{"formula": "PtSnO₄", "sg": "P2/m", "xc": "DFT-LDA", "computed bandgap [eV]": 0.42}
{"formula": "Ga₂AlPd₃O₆", "sg": "C2/m", "xc": "DFT (r2SCAN)", "average bond length from Ga to its 6 closest atoms [angstrom]": 1.969, "average bond length from Al to its 6 closest atoms [angstrom]": 1.901}